| compound | space group | system | method | remark | surface energy [J m⁻²] |
|---|---|---|---|---|---|
| MgCo5Ga4(101) | P4/mmm, tetragonal | 11.2 Å thick film | r²SCAN+rVV10 | doubtful: it includes the strain energy of another functional's geometry | 2.2 |
| Mg8Bi(001) | I4/mmm, tetragonal | 8.9 Å thick film | HSE06 | doubtful: it includes the strain energy of another functional's geometry | 0.7 |
| Cr4Ga | I4/m | (110) surface, 9.0 Å film | r²SCAN | - | 3.6 |
| ordered Hg0.75Zn0.25Te(11-20) | R3m, rhombohedral | 4.5 Å thick film | PET-OMAD-S+D3(BJ) (machine-learned potential) | - | 0.4 |
| Co3Ag2Al | C2/m | (100) surface, 8.1 Å film | EAM (force field) | - | 1.5 |
| PtAgO2 | C2/m | (110) surface, 8.8 Å film | r²SCAN | - | 1.9 |
| MgAcReO6(11-20) | P312, trigonal | 10.5 Å thick film | r²SCAN | - | 1.0 |
| Ag7Cu | P4/mmm | (110) surface, 8.1 Å film | EAM (force field) | - | 1.0 |
| cesium hexafluoroiodate(V) (CsIF6) | R-3, rhombohedral | (11-20) facet, 12.2 Å thick film | PET-MAD-S 1.6 (machine-learned potential) | - | 0.1 |
| Zr4NiZn3 | P4/mmm | (110) surface, 4.6 Å film | HISS | doubtful: it includes the strain energy of another functional's geometry | 1.8 |
| LaBiO4(001) | C2/c, monoclinic | 6.2 Å thick film | r²SCAN | - | 1.0 |
| GaAl2B2N5(010) | Imm2, orthorhombic | 14.3 Å thick film | HSE06 | - | 3.0 |
| BeCdSe2 | Pmc21 | (010) surface, 20.9 Å film | HSE06 | - | 0.4 |
| TaW | Fd-3m | (311) surface, 3.9 Å film | HSE06 | doubtful: it includes the strain energy of another functional's geometry | 3.5 |
| CoCu6Al(11-20) | R-3m, rhombohedral | 10.1 Å thick film | r²SCAN | doubtful | 1.7 |
| RbCuO2(100) | C2/c, monoclinic | 12.7 Å thick film | r²SCAN | - | 0.5 |
| Ti2GeO6(001) | P42/mnm, tetragonal | 17.6 Å thick film | SevenNet-0+D3(BJ) (machine-learned potential) | - | 1.9 |
| Ti3V2C5(010) | C2/m, monoclinic | 8.4 Å thick film | r²SCAN | - | 1.5 |
| In8Al(100) | I4/mmm, tetragonal | 5.1 Å thick film | PET-MAD-S 1.6 (machine-learned potential) | - | 0.5 |
| MnRh2Al(110) | Fm-3m, cubic | 6.3 Å thick film | PET-OMat-S (machine-learned potential) | - | 2.0 |
| CaBi2O4(010) | C2/m, monoclinic | 8.8 Å thick film | r²SCAN+D3(BJ)-ATM | - | 1.0 |
| Ga3NPAs(100) | Imm2, orthorhombic | 5.5 Å thick film | PET-OMAD-S+D3(BJ) (machine-learned potential) | - | 1.1 |
| NbW4Mo(100) | Cmm2, orthorhombic | 9.5 Å thick film | SevenNet-0 (machine-learned potential) | - | 3.8 |
| Zr5In3(110) | Fmmm, orthorhombic | 12.7 Å thick film | PBEsol | - | 1.5 |
| BaPd2Au | R-3m | (11-20) surface, 11.6 Å film | LDA | - | 1.2 |
| Au9Sn | C2/m | (010) surface, 4.2 Å film | PBEsol | - | 1.1 |
| La3NPBi(010) | P21/m, monoclinic | 4.3 Å thick film | PBEsol | - | 0.8 |
| BaGa4 | I4/mmm | (100) surface, 6.8 Å film | PET-MAD-S 1.6 (machine-learned potential) | - | 0.8 |
| ordered GeS0.5Te0.5(100) | P21/m, monoclinic | 17.3 Å thick film | PBEsol | doubtful: the cells may differ in a second way, such as a distortion that only some of them made, so their differences needn't come from the stated change | 0.2 |
| FePt4Pd(110) | P4/mmm, tetragonal | 7.7 Å thick film | PET-OMat-S (machine-learned potential) | - | 1.9 |
| ScHfCu | I4mm | (110) surface, 11.1 Å film | BLYP | doubtful: it includes the strain energy of another functional's geometry | 1.2 |
| HfTaMn2(110) | P4/mmm, tetragonal | 4.3 Å thick film | MACE-MPA-0 (machine-learned potential) | - | 2.1 |